Compound  Space group  Functional  Remark  Result
Y3CaS4  Pmmm, orthorhombic  r2SCAN meta-GGA  -  ρλ product along the least favorable axis 34.9 ×10⁻¹⁶ Ω m²
AmGa2Cl8  P2/c, monoclinic  r2SCAN+rVV10  -  distance between the nearest gallium and chlorine atoms 2.19 Å; distance between the nearest americium and chlorine atoms 2.97 Å
(NH4)2TiF6  P-3m1  r2SCAN+rVV10  -  band gap pressure coefficient 2.1 meV/GPa; calculated band gap volume deformation potential -0.06 eV; calculated slope of the minimum direct gap vs. ln(V/V0) -0.12 eV; bulk modulus (K) 29.8 GPa
Ir4Ho3Ge13  Pm-3n, cubic  r2SCAN meta-GGA  -  formation enthalpy -0.51 eV atom⁻¹
SnK2GeCl6  R3, rhombohedral  r2SCAN+rVV10  -  Ge 4s-band center vs. VBM (occupied states) -6.36 eV; electron occupation of the 4p subshell per germanium atom 1.6; electron occupation of the 3p subshell per chlorine atom 5.5; Cl 3p-band center vs. VBM (occupied states) -3.29 eV
GaRh2Ce2  C2/c, monoclinic  r2SCAN meta-GGA  -  partial DOS of Ce 5d states at EF per eV and Ce atom 0.61; partial DOS of Ce 4f states at EF per eV and Ce atom 1.67; partial DOS of Rh 4d states at EF per eV and Rh atom 0.32; partial DOS of Ga 4s states at EF per eV and Ga atom 0.033; partial DOS of Ga 4p states at EF per eV and Ga atom 0.38
Np2MnCl8  C2/m, monoclinic  r2SCAN+U+rVV10  -  net magnetic moment μ 0.00 μB/atom
GaFeMg14  Amm2, orthorhombic  r2SCAN meta-GGA  -  electron occupation of the 3d subshell per iron atom 6.8; DOS-weighted average of E − EF over occupied Fe 3d states -2.65 eV; electron occupation of the 4s subshell per gallium atom 1.7; DOS-weighted average of E − EF over occupied Ga 4s states -6.16 eV; electron occupation of the 4p subshell per gallium atom 3.6; DOS-weighted average of E − EF over occupied Ga 4p states -2.66 eV
Al3Zr12Mg  P4/mmm, tetragonal  r2SCAN meta-GGA  -  optical dielectric constant (real part, 633 nm) -0.58; imaginary part of the relative permittivity at 633 nm 22
YMgPt2P2  P63/mmc  r2SCAN meta-GGA  -  CIE L* 73; colour parameter a* 6; color parameter b* 18; chroma C* 19
Cs3LaPm2Te6  C2/m  HSE06 hybrid DFT  4f levels left out  calculated smallest direct band-gap energy Eg,dir 2.47 eV; bandgap calculated with spin–orbit coupling (SOC) 1.71 eV; calculated smallest direct gap including spin–orbit coupling (SOC) 2.35 eV
CdTlSF  R-3m, rhombohedral  r2SCAN+rVV10  -  hull distance 98 meV per atom; cohesive energy 3.15 eV atom⁻¹; mass per unit volume 6.40 g/cm^3; formation energy with SOC -1.196 eV atom⁻¹